Calculations on Hg<sub>2</sub>STe (110) (I-42d, no. 122) (4.4 Å film) with PBEsol+D3(BJ) yield an IP of 5.22 eV.

With r2SCAN, we obtain for K<sub>3</sub>F<sub>2</sub>Br (100) (Immm, no. 71) (10.7 Å film) an electron affinity (EA) of 0.86 eV.

Calculations on AlGa<sub>2</sub>InO<sub>6</sub> (11-20) (R-3, no. 148) (7.8 Å film) with r²SCAN+D4 yield an IP of 7.55 eV.

Calculations on Ca<sub>2</sub>RbCsAs<sub>2</sub> (P4mm, no. 99) with PBEsol yield a photon energy at which the absorption coefficient reaches 10 μm⁻¹ of 2.111 eV, a reflectance at 589 nm of 31.57 %, a real refractive index (589 nm) of 3.501, an optical extinction coefficient at a wavelength of 589 nm of 0.457, a real refractive index (193 nm) of 0.980 and an optical extinction coefficient at a wavelength of 193 nm of 1.234.